DFT results

Hf2ZrTiN2 (space group No. 38), neutral antisite Hf on the Zr sublattice, vs. pure elements, 24 atoms/cell by DFT-HSE06 (remark: doubtful: it includes the strain energy of another functional's geometry) -> ΔEf 0.11 eV
TiNbMo2Al12 (space group I4/mmm), neutral Nb-on-Al antisite (next to 8 Al, 2 Mo, 1 Nb and 1 Ti), 32-atom cell, from the pure elements by DFT-r2SCAN -> ΔEf 1.58 eV
NbNiCuAl (space group F-43m) by DFT-r2SCAN -> density of states N(E) averaged over approximately EF ± 0.2 eV 0.531 states/eV per atom, mean Fermi velocity ⟨vF⟩ 3.951 10⁵ m/s
Ga4AlP4As (space group I-4m2), (100) surface, 7.8 Å film by DFT-PBEsol -> electron affinity 4.25 eV
Zn3Si3WO12 (space group No. 146), B incorporated on the Si sublattice, sublattice concentration 1/6 by r2SCAN+rVV10 -> total magnetic moment per cell 1 Bohr magnetons, largest single-site spin moment (m_max) 0.528 Bohr magnetons
Hf2WTiO8 (space group No. 44) by DFT (LDA) (remark: doubtful: it includes the strain energy of another functional's geometry) -> E_f -3.34 eV atom⁻¹
Ca2Cu2AsSb (space group P-6m2), neutral H interstitial, 24-atom cell, from the pure elements by DFT-PBEsol -> ΔEf 0.17 eV
La5Ge2Te (space group No. 69) by DFT-HSE06 -> density of states N(E) averaged over approximately EF ± 0.4 eV 0.917 states/eV per atom
Nb5C2 (space group C2/c), (001) surface, 13.6 Å film by DFT-r2SCAN -> average nearest-neighbour interatomic distance 2.163 angstrom, z_max − z_min of the slab's atomic positions 12.04 angstrom, minimum interatomic distance 2.102 angstrom
cubic TiH2(111) surface, 7.6 Å thick layer by DFT-PBEsol -> work function 4.26 eV
Li7Mn5O12 (space group No. 10), Fe incorporated on the Mn sublattice (site 1 of 3), sublattice concentration 1/10 by DFT-r2SCAN (remark: doubtful: the cell isn't fully relaxed) -> substitutional energy 2.05 eV
RhCoZnAl(110) surface (space group No. 216), 6.2 Å thick layer by DFT-HSE06 (remark: doubtful) -> density of states N(E) averaged over approximately EF ± 0.2 eV 0.326 states/eV per atom, spin polarisation in the vicinity of the Fermi level -24.50 %
Hg2Zn3Te5(010) surface (space group No. 8), 8.8 Å thick layer by DFT-PBEsol -> electron affinity 3.85 eV
BaSr5N3H3 (space group No. 157) by DFT-PBEsol -> electron effective mass 0.62 m₀
Co5Ni3Si4 (space group No. 6), As incorporated on the Si sublattice (site 4 of 4), sublattice concentration 1/8 by HSEsol+SOC -> density of states N(E) averaged over approximately EF ± 0.4 eV 0.377 states/eV per atom
AgH2SO5 (space group No. 2), neutral Ag vacancy defect (site 1 of 2), simulation box of 36 atoms by DFT-r2SCAN -> total magnetic moment per cell 1 Bohr magnetons, largest single-site spin moment (m_max) 0.463 Bohr magnetons
SrCaI4 (space group P2/m) by rVV10 -> volume per atom 42.4 Å³ per atom
TiSi6C7 (space group No. 44) by DFT-r2SCAN -> E_f -0.30 eV atom⁻¹
HfAuCu4 (space group No. 216) by r2SCAN+rVV10 -> density of states N(E) averaged over approximately EF ± 0.4 eV 0.412 states/eV per atom
Pt4In, (100) slab, film thickness ~9 Å, {310}-oriented with respect to the parent cubic axes, Ni in place of the outermost Pt by DFT-HSE06 -> magnetization M 0.27 μB per atom
CoCu2Al4(001) surface (space group No. 12), 8.0 Å thick layer by DFT (LDA) -> density of states N(E) averaged over approximately EF ± 0.2 eV 0.520 states/eV per atom
RbBeF3 (space group P212121), (001) surface, 6.3 Å film by DFT (LDA) -> calculated bandgap 5.98 eV
Sc2Te (space group C2/m), (100) surface, 15.0 Å film by DFT-r2SCAN (remark: doubtful: it includes the strain energy of another functional's geometry) -> surface energy σ 0.61 J/m^2
MgZrN2(101) surface (space group No. 141), 16.0 Å thick layer by HISS -> IP 5.15 eV